{"compound": "Bi2Ti4O11", "space_group": "C2/m", "system": "-2% biaxial strain in the (001) plane", "method": "r²SCAN", "lowest optical phonon at the zone centre (negative if imaginary) [cm⁻¹]": -35.63}